Calculated properties

With HSE06+BSE, we obtain for zinc-blende AlP (F-43m) a refractive index n at 589 nm with electron-hole interaction of 3.142. When it is measured, the refractive index is 2.85 (at 630 nm). Calculations on Al3GaN4 (Amm2, No. 38) with HSE06+BSE yield a refractive index n at 589 nm with electron-hole interaction of 2.324. With HSE06+BSE, we obtain for CaSrO2 (P4/nmm, No. 129) (2 + 2 superlattice) a refractive index n at 589 nm with electron-hole interaction of 2.074. Calculations on ZnMg2O3 (P-6m2, No. 187) (+2% biaxial strain in the (0001) plane, other dimensions held) with G0W0+BSE yield a refractive index n at 589 nm with electron-hole interaction of 1.866. Calculations on MgSr5S6 (C2/m, No. 12) with HSE06+BSE yield a refractive index n at 589 nm with electron-hole interaction of 2.373. With G0W0+BSE, we obtain for TlKS (P3m1, No. 156) a refractive index n at 589 nm with electron-hole interaction of 2.670. With HSE06+BSE, we obtain for Al2SrO4 (C2, No. 5) (+1.5% biaxial strain in the (010) plane, other dimensions held) a refractive index n at 589 nm with electron-hole interaction of 1.755. Experiment gives unstrained Al2SrO4 (P21) a refractive index of 1.663 (at 589 nm, greatest principal value). With HSE06+BSE, we obtain for Ge2N2O (Cmc2_1, No. 36) (+0.8% biaxial strain in the (001) plane) a refractive index n at 589 nm with electron-hole interaction of 2.026. When Ge2N2O (phase not stated) is measured, the refractive index is 1.8 (film, GeO2 layer nitrided by long ammonia anneal). Calculations on Zn2SiO4-II with HSE06+BSE yield a refractive index n at 589 nm with electron-hole interaction of 1.841. In experiments on Zn2SiO4 (willemite), the refractive index is 1.691 (natural mineral). With G0W0+BSE, we obtain for AlGaN2 (R3m, No. 160) a refractive index n at 589 nm with electron-hole interaction of 2.280. Calculations on ZrBaO3 (I4/mcm, No. 140) (+1.5% biaxial strain in the (001) plane) with HSE06+BSE yield a refractive index n at 589 nm with electron-hole interaction of 2.238. With HSE06+BSE, we obtain for HfZn2O4 (C2/m, No. 12) (+0.5% biaxial strain in the (010) plane) a refractive index n at 589 nm with electron-hole interaction of 2.051.